compound, system, functional, remark, result
the transition state of the gas-phase ligand exchange MoF6 + Al(N(CH3)2)3 → Mo(N(CH3)2)F5 + Al(N(CH3)2)2F, "singlet path, step 2 of 2", ωB97X-D3(BJ), -, Al-F distance (bond that the reaction forms) 1.69 Å; Al-F Mayer bond order (bond that the reaction forms) 0.96
gas-phase dissociative electron attachment e⁻ + InMe2I → InMe2⁻ + I, -, r2SCAN-D4//ωB97X-D3(BJ), not checked against measurements, thermochemical threshold energy at 0 K 1.98 eV